Calculated properties

With DFT (LDA), we obtain for Al4PN3 (space group P-43m) a K_0 of 157 GPa.
With DFT-PBEsol, we obtain for CdMnSe2 (space group Pmm2) (remark: not the ground state) a K_0 of 55 GPa.
With DFT-PBEsol, we obtain for Sc2N (space group P63mc) a K_0 of 105 GPa.
With DFT-PBEsol, we obtain for CuPd2Al4 (space group Cmmm) a K_0 of 138 GPa.
Calculations on BaInP (space group P3m1) with PET-OMat-S (machine-learned potential) yield a K_0 of 32 GPa.
With PET-OMat-S (machine-learned potential), we obtain for Ta2MoRh (space group P4/mmm) a K_0 of 224 GPa.
Calculations on ScTaN2O (space group Fmm2) with DFT-PBEsol yield a K_0 of 122 GPa.
Calculations on Ta2CoIr3 (space group R-3m) with DFT-PBEsol yield a K_0 of 313 GPa.
Calculations on AgTaWMo (space group Cmm2) with DFT-PBEsol yield a K_0 of 222 GPa.
Calculations on CaSrSeTe (space group R3m) with WC yield a K_0 of 45 GPa.
Calculations on AgIrS2 (space group R-3m) with PET-OMat-S (machine-learned potential) yield a K_0 of 96 GPa.
Calculations on MgTaZn2 (space group Fm-3m) with HSE12 yield a K_0 of 104 GPa.
Calculations on Ti6PdCu (space group Pm-3) with PET-OMAD-S (machine-learned potential) yield a K_0 of 123 GPa.
Calculations on Ga3AlP2Sb2 (space group P3m1) with DFT-PBEsol yield a K_0 of 64 GPa.
Calculations on Cd2Hg3Zn3S8 (space group P3m1) with PET-MAD-S 1.6 (machine-learned potential) yield a K_0 of 62 GPa.
With DFT-PBEsol, we obtain for Al2B2N2SbAs (space group Cm) a K_0 of 133 GPa.